Calculated properties

We ran PBEsol on the band of the skeletal bend at CH bonded to two C and Hf (mixed with the bend of CH bonded to two C and Hf; the highest in wavenumber of 3 such; 2 modes per cell) at the reacting site after the step Si-H* + Hf(MeCp)2Me(OMe) → Si-Hf(MeCp)2(OMe)* + CH4 on Si(100)-(2×1) with the dangling bond of each dimer atom saturated by H (1.2 nm² cell) (remark: the product may have lower forms) and found that its intensity-weighted mean harmonic frequency is 832 cm-1. When a loss peak (mostly the N-H stretch of weakly hydrogen-bonded NH bonded to two Si) in the infrared difference spectrum (after less before, reacting groups only, field normal to the surface, 20 cm-1 line width) of the step N-H* + Ru(EtCp)(dmpd) → N-Ru(EtCp)* + Hdmpd (dmpd = 2,4-dimethylpentadienyl) on β-Si3N4(0001) functionalized with NH2 at 6.0/nm² and NH at 6.0/nm² (1.5 nm² cell) is calculated with r2SCAN+rVV10 (remark: such values missed their lab check in r2SCAN+rVV10; the product may have lower forms), the harmonic frequency is 3391 cm-1.